Simulation summary

compound, theory, lattice parameter a [angstrom], c-axis length [angstrom], calculated density [g/cc], average distance from each atom to its closest neighbor [angstrom], minimum first-shell coordination distance d_min of Te [angstrom], maximum distance from Te to its first-shell neighbors [angstrom], experiment
hexagonal palladium monotelluride, GGA-PBEsol, 4.158, 5.612, 9.248, 2.781, 2.781, 2.781, "a = 4.152, c = 5.67 Å (NiAs type), density 9.18 g/cm³ (kotulskite, nickeline type)"